First-principles data

Calculations on dicarbonyl(methylcyclopentadienyl)(nitrosyl)molybdenum adsorbed on a full inhibitor layer of bis(dimethylamino)dimethylsilane (bound by SiMe2(NMe2)2 + H* → SiC4H12N* + C2H7N; 1.8 per nm²), less one molecule per cell, on amorphous Al$_2$O$_3$ surface with an OH density of 7.2 nm⁻² (1.11 nm² supercell) with HSE06-D3(BJ)//r2SCAN+rVV10 (remark: not checked against measurements; one patch of a glass that a learned potential made; the slab has a lower form) yield a ΔE$_{ads}$ for the molecularly adsorbed state (negative = stable) of -1.09 eV. Calculations on MoCl5 adsorbed on a full inhibitor layer of acetic acid (bound by AcOH → C2H3O2* + ½ H2; 5.6 per nm²) on clean (100)-oriented TiN surface (1.78 nm² supercell) with optB88-vdW//r2SCAN+rVV10 (remark: not checked against measurements; the adsorbed precursor is ionized, so this holds only at about one per cell) yield a ΔE$_{ads}$ for the molecularly adsorbed state (negative = stable) of -1.73 eV.